Calculations on rhombohedral Pb₄SnSe₄Te (#166) with PBEsol yield a volume of 29 Å^3/atom.